| formula | symmetry | case | functional | remark | result | lab value |
|---|---|---|---|---|---|---|
| TiV3O | P4/mmm, #123 | - | PBEsol | - | G-modulus 93 GPa; tensile modulus 246 GPa | - |
| alpha-PbO2-type magnesium fluoride | - | (1 1 1) slab | r²SCAN | - | surface energy γ 0.83 J/m^2 | - |
| potassium fluoride | P6_3/mmc, #194 | (10-10) slab | r²SCAN | - | E_vac − E_VBM 5.48 eV | KF (Fm-3m): ionisation energy = 10.44 eV (photoelectric threshold) |
| LiGa3SnP4 | R3m, #160 | - | r2SCAN+rVV10 | - | calculated bandgap energy 1.25 eV | - |
| ErGaO3 | Pnma | - | r²SCAN | - | enthalpy of formation -3.05 eV atom⁻¹ | - |
| CsBa2Pd2Si15 | R3, #146 | gap: HSE06, wavelength: 365, period: 100, width: 30, height: 150 | r2SCAN, with independent particles | - | n_film(365 nm) 3.51; extinction coefficient k of the film at 365 nm 2.58 | - |
| AlTiN2 | P4/nmm, #129 | - | r2SCAN+rVV10 | - | mean atomic volume 8.9 Å3/atom | - |
| LiBa2GaP2Se | I-4m2, #119 | - | r²SCAN | - | enthalpy of formation -1.32 eV atom⁻¹ | - |
| MgBeS2 | I-42d, #122 | - | Boltzmann equation in r2SCAN | - | off-diagonal fraction κ_OD/κ_L at 300 K (BTE, r2SCAN) 1.00 %; max/min LTC anisotropy at 300 K (DFT-r2SCAN + BTE) 1.19; κ_lat along the lowest-conductivity axis (T = 300 K, BTE, r²SCAN) 21.43 W m-1 K-1; average frequency-normalised phonon linewidth at 300 K (Boltzmann transport, r2SCAN) 0.60 %; average lattice thermal conductivity at 300 K (r2SCAN) 24.2 W m-1 K-1 | - |
| CaPt2Be2 | I4/mmm, #139 | (1 1 6) slab | r²SCAN | - | WF 3.63 eV | - |
| KAl2GeAs | P6_3mc, #186 | - | r2SCAN+rVV10 | - | G-modulus 30 GPa; tensile modulus 74 GPa | - |
| CsRbLuGaO4 | Pca2_1, #29 | - | r2SCANh | - | enthalpy of formation -2.43 eV atom⁻¹ | - |
| K2PtTe | P6_3/mmc, #194 | - | r2SCAN+rVV10 | - | net spin moment 0.00 μB/atom | - |
| CaSc3O2N2 | Cmmm | - | r²SCAN | - | G-modulus 136 GPa; tensile modulus 327 GPa | - |
| CsCuSiS4 | I4/mcm | - | r²SCAN | - | K_0 14 GPa | - |
| CaNiCo2O6 | C2/m | temperature: 300 | HSE06 | - | lattice thermal conductivity along the most conductive direction at 300 K from the Boltzmann transport equation with HSE06 52.75 W m-1 K-1; κ_L,avg (300 K, isotopically pure, BTE, HSE06) 36.43 W m-1 K-1; proportion of heat-carrying phonon scattering due to 4-phonon interactions at 300 K (Peierls-Boltzmann equation, HSE06 hybrid functional) 6.0 %; MFP below which phonons contribute 50% of κ_lat at 300 K (HSE06, BTE) 41.3 nm; BTE-calculated a-axis lattice thermal conductivity κ_L at T = 300 K at the HSE06 level 52.74 W m-1 K-1; bb component of the lattice thermal conductivity tensor at 300 K (BTE with HSE06 force constants) 45.05 W m-1 K-1 | - |
| GdYH2O2 | Pmc2_1, #26 | - | r²SCAN | - | crystal density 6.05 g/cm3; formation energy ΔE_cp relative to the most competing phases 5 meV atom⁻¹; cohesive energy 5.53 eV atom⁻¹ | - |
| TaNbMn2Co4 | P4/mmm, #123 | - | r²SCAN | - | G-modulus 98 GPa; tensile modulus 251 GPa | - |
| MgSb2 | P2_1/c, #14 | - | r2SCAN+rVV10 | - | enthalpy of formation -0.15 eV atom⁻¹ | - |
| NaCl-type scandium monosulfide | - | - | r²SCAN | - | crystal density 3.62 g/cm3; cohesive energy 5.60 eV atom⁻¹; D(E_F) 0.512 per eV per atom | density = 3.66 g/cm³ (x-ray) |
| Li2ScZr4Se8 | C2/m, #12 | - | r²SCAN | - | net spin moment 0.00 μB/atom | - |
| Mo2Be2C3 | R-3m, #166 | - | r²SCAN | - | crystal density 6.61 g/cm3; cohesive energy 5.96 eV atom⁻¹; D(E_F) 0.445 per eV per atom | - |
| VWReB6 | R-3m, #166 | - | r2SCAN+rVV10 | - | calculated bandgap energy 0.00 eV | - |
| MoB2Te4 | P-6m2 | - | r2SCAN+rVV10 | - | mean atomic volume 22.8 Å3/atom | - |
| Cs4ZnSb2 | R-3m, #166 | - | an optimally tuned hybrid with spin-orbit coupling | - | calculated bandgap energy 2.02 eV | - |
| CaBe2Sb2 | C2/m, #12 | - | HSE06 | - | calculated direct band gap 1.57 eV; crystal density 4.56 g/cm3 | - |
| TmNb3O6 | P6_322, #182 | (11-21) slab | r²SCAN | may be polar | surface energy γ 2.03 J/m^2 | - |
| MgTiN2 | R-3m, #166 | - | r²SCAN | - | G-modulus 170.2 GPa; tensile modulus 405 GPa | - |
| SrZn(CN2)2 | Ccce, #68 | - | HSEsol | - | calculated bandgap energy 4.86 eV | - |
| Ca2YC6 | I4/mmm, #139 | - | r2SCAN, for the best-conducting or the mean polarisation | - | lowest plasmon energy ħω_p (highest-conductivity or averaged polarization) 1.91 eV | - |
| Y2Os3Ge5 | C2/c | - | r²SCAN | - | net spin moment 0.00 μB/atom | - |
| Mn3Fe3Si2 | R3m | (01-18) surface | r²SCAN | - | surface energy γ 1.91 J/m^2 | - |